Simulation summary

hexagonal lanthanum oxide, P_i defect by r²SCAN (remark: the guest may have taken a host atom's site; this charge state isn't settled) -> r_min(P–La), charge state q = -3 2.75 Å